DFT results

## CuZnHgBS₄ in I4̄
HSE06 results
calculated smallest direct gap: 1.916 eV

## SrSiO3 in Pm-3m, at 15 GPa
PBEsol results
calculated smallest direct gap: 4.560 eV

## SrCdO₂ in R3̄m
HSE06 results
calculated smallest direct gap: 3.628 eV

## ScIn₃AlN₅ in R3m
TM results
calculated smallest direct gap: 0.514 eV

## MgWS4 in P2/c, -3% biaxial strain in the (100) plane
PBE0 results
calculated smallest direct gap: 1.340 eV

## Ga₂SeS in R3m, ε_[11̄00] = +1%, uniaxial
rVV10 results
calculated smallest direct gap: 0.468 eV

## Ca₂PbS₃ in P3̄m1
B3PW91 results
calculated smallest direct gap: 3.279 eV

## Zr₃Ge₃N₈ in R3̄m
r2SCAN results
calculated smallest direct gap: 1.924 eV

## SbGa₃Se₄Te₂ in Cm
GW (G0W0 from HSE06) results
calculated smallest direct gap: 2.159 eV

## RbTl₂TaO₄ in Cm
TPSS results
calculated smallest direct gap: 3.549 eV

## BeSe in P4/nmm, ε_[100] = +0.5%, uniaxial
HISS results
calculated smallest direct gap: 3.916 eV
measured: unstrained BeSe (zincblende, F-43m): smallest direct gap = 5.5 eV (direct gap at zone centre)

## Cs₂Cd₂SSe₂ in C2/m, (100) in-plane biaxial strain of +1%
HSE06 results
calculated smallest direct gap: 2.297 eV
strain energy per atom: 0.801 meV per atom
half-trace of the in-plane stress tensor (compression negative): 0.363 GPa

## Rb₄Na₂AsP in P6̄m2
r2SCAN results
calculated smallest direct gap: 0.567 eV

## Zn₂GaAl₃O₈ in R3̄m, (0001) in-plane biaxial strain of -1.2%
HSE06 results
calculated smallest direct gap: 5.628 eV

## RbNbO₃ in R3m
GLLB-SC results
calculated smallest direct gap: 5.561 eV

## Al₆AsSb₅ in P3m1, in the Ga₆AsSb₅ lattice
HISS results
calculated smallest direct gap: 1.451 eV